Simulation summary

Within LDA, a sheet of Sn2Se3 (space group R-3m) (3 layers) is found to have a density of states N(E) averaged over approximately E_F ± 0.2 eV of 0.417 states/eV per atom.